First-principles data

Formula; Space group; Method; Remark; Result
Sr5Bi2OS; P4/mmm; HSE06 with spin–orbit coupling; -; "n_i(600 K) 2.5e+15 cm⁻³; n_i(900 K) 9.6e+16 cm⁻³"
Ag3PO4; C2/c; r²SCAN with spin–orbit coupling; The undoped crystal's own electrons and holes change the coefficient by 10 μV/K or more up to 10¹⁸ per cm³ at 600 K and up to 10¹⁹ at 900 K, and the second set's often at heavier doping and lower temperature too. Those values, of which some even have their sign reversed, hang on the gap, and on giving electrons and holes the same relaxation time. r2SCAN usually makes a gap too narrow. HSE06 gives these bands a gap of 1.76 eV; "n_i(600 K) 7.7e+16 cm⁻³; n_i(900 K) 1.7e+18 cm⁻³"
GaAl2Te3; C2/m; r²SCAN with spin–orbit coupling; -; n_i(900 K) 7.2e+15 cm⁻³
germanium ditelluride (GeTe₂); I4̄2d, #122; r²SCAN with spin–orbit coupling; The undoped crystal's own electrons and holes change the coefficient by 10 μV/K or more up to 10¹⁹ per cm³ at 600 K and up to 10²⁰ at 900 K, and the second set's often at heavier doping and lower temperature too. Those values, of which some even have their sign reversed, hang on the gap, and on giving electrons and holes the same relaxation time. r2SCAN usually makes a gap too narrow. HSE06 gives these bands a gap of 0.61 eV; "n_i(300 K) 8.1e+16 cm⁻³; n_i(600 K) 2.8e+18 cm⁻³; n_i(900 K) 1.4e+19 cm⁻³"
Rh2S3; Pbcn; HSE06 with spin–orbit coupling; -; "n_i(600 K) 2.8e+15 cm⁻³; n_i(900 K) 2.4e+17 cm⁻³"
Sr₃GaN₃; P6₃/m, #176; r²SCAN with spin–orbit coupling; The undoped crystal's own electrons and holes change the coefficient by 10 μV/K or more up to 10¹⁹ per cm³ at 900 K, and the second set's often at heavier doping and lower temperature too. Those values, of which some even have their sign reversed, hang on the gap, and on giving electrons and holes the same relaxation time. r2SCAN usually makes a gap too narrow. HSE06 gives these bands a gap of 1.43 eV; "n_i(600 K) 1.7e+16 cm⁻³; n_i(900 K) 6.1e+17 cm⁻³"